We ran DFT-r2SCAN on a Si dangling bond (backed by three O) with Sb in place of the Si near the interface of SiO2 on Si(001) (in the amorphous SiO2, 3.1 Å away from interface 1) (remark: one site in one model; shallow levels aren't counted) and found that its charge state stable for all Fermi levels in the Si band gap is 0.00 e.
When normal Si-Si bond near the interface between Si(001) and Si4O5N2 (z = 0.1 Å into a-Si4O5N2 (z = 0 at interface 2), bonding neighbors: 1 N, 3 Si) is calculated with HISS (remark: one site in one model; shallow levels aren't counted; a lower state of another sort isn't counted), the charge state stable for all Fermi levels in the Si band gap is 0.00 e.
When a Si dangling bond (backed by two Si and one O) with added Cl near the interface of La-doped HfO2/SiO2 on Si(001) (0.4 Å into the Si from interface 4, the lower (001) face of Si against SiO2) is calculated with DFT-r2SCAN (remark: one site in one model; shallow levels aren't counted; a lower structure may be missing), the charge state stable for all Fermi levels in the Si band gap is 0.00 e.